DFT results

- initially bare W(110), after adsorbing 4.7 O per nm², removal of one surface atom as WO3(g), 0.85 nm² cell: RPBE//r²SCAN+rVV10 (remark: not checked against measurements; an upper bound) removal energy of the most easily removed site found, with surface species providing any ligands 8.87 eV
- A15 trimolybdenum silicide (Pm-3n, no. 223), averaged over orientations, single crystal with fully diffuse surfaces: r²SCAN+SOC + a Boltzmann size-effect model (remark: not checked against measurements; its bulk resistivity comes from a calculation that missed its lab check) 295 K resistivity of a square nanowire, 5 nm × 5 nm cross-section 31.8 micro-ohm cm, 295 K resistivity of a square nanowire, 10 nm × 10 nm cross-section 22.2 micro-ohm cm, 295 K resistivity of a square nanowire, 20 nm × 20 nm cross-section 17.5 micro-ohm cm, 295 K resistivity of a square nanowire, 50 nm × 50 nm cross-section 14.8 micro-ohm cm
- O interstitial in 10:1:1 (In:Ga:Zn) amorphous In-Ga-Zn oxide, charge -2, as an oxide ion, with O bonded to In at 2.06 Å, In at 2.06 Å, In at 2.16 Å: DFT (r2SCAN) (remark: a learned potential made the glass) highest harmonic vibrational frequency of the defect atoms (host fixed) 595 1/cm, Bader charge on that O atom -1.29 e
- the aqueous oxidation of the Si-Si bond of Si(OSiH3)2(SiH3)-SiH3 (a cluster model of silicon under its native oxide) by H2O2, 3 further explicit waters, etchant at 1 mol/L, multistep oxidation: PBE0-D3(BJ)/SMD//B3LYP-D4 (remark: this method missed its lab check; the change with temperature is unreliable) log10 of the per-bond transition state theory rate in s⁻¹ at 80 °C in 1 M etchant -1.9